{"compound": "F-43m BAs(100) covered by Pm-3m AuZn(100)", "method": "r2SCAN+rVV10", "remark": "this method failed a lab check: work of separation", "work of separation [J/m²]": 2.47}
{"compound": "amorphous Al0.6La0.4O1.5 on 4H-SiC", "method": "DFT (r2SCAN)", "remark": "a learned potential made the glass", "insulator density [g/cm³]": 4.469, "insulator's optical permittivity": 3.275}
{"compound": "CoAl(110) bonded to Ta-terminated tungsten carbide-type TaN(0001)", "method": "r2SCAN+rVV10", "work of separation [J/m²]": 5.13, "work of adhesion (at most twice the metal's surface energy) [J/m²]": 5.13, "contact angle [degrees]": 23, "spacing [Å]": 2.26}
{"compound": "Pb(111) bonded to SnO2(101)", "method": "r2SCAN+rVV10 with HSE06 band edges", "electron barrier [eV]": -0.22}
{"compound": "Pm-3m LaSn3(111) covered by P63/mmc Hf2S(0001)", "method": "r2SCAN+rVV10", "work of separation [J/m²]": 2.89, "shortest distance across [Å]": 3.09, "contact potential [eV]": 0.76}
{"compound": "Mo/6H-SiC(000-1) interface", "method": "DFT (r2SCAN)", "interface energy [J/m²]": 1.78}
{"compound": "Cr/AlGaAs2(110) interface", "method": "DFT (r2SCAN)", "interface energy [J/m²]": 1.67}
{"compound": "P6222 CrSi2(10-10) on I-42d ZnSnSb2(110)", "method": "r2SCAN+rVV10", "work of separation [J/m²]": 1.94, "shortest distance across [Å]": 2.53, "interface dipole [eV]": -0.74}
{"compound": "a-Zn0.6Al0.4O1.2/GaN", "method": "r2SCAN with hybrid band edges", "remark": "a learned potential made the glass", "hole barrier [eV]": 1.052}
{"compound": "P63/mmc Lu(0001) on I41/amd YVO4(100)", "method": "r2SCAN+rVV10 with HSE06 band edges", "remark": "this method failed a lab check: a barrier's change between two metals on one substrate", "electron barrier [eV]": 0.29, "hole barrier [eV]": 4.16}
{"compound": "Cmc21 Ca3Ti2O7(100) covered by Fm-3m DyH2(110)", "method": "r2SCAN+rVV10", "remark": "this method failed a lab check: work of separation", "work of separation [J/m²]": 1.21}
{"compound": "Y/β-Ga2O3(001) interface", "method": "DFT (r2SCAN)", "interface energy [J/m²]": -6.40}